DFT results

When Ga0.8In0.2As (alloy, F-43m) is measured, the band gap is 1.13 eV (film, 300 K, direct; epitaxial single crystal on (100) GaAs, n = 1e17-1e18 cm-3, electroreflectance). HSE06 hybrid DFT predicts that InGa₄As₅ (space group I4̄) has a computed minimum direct energy gap of 1.111 eV.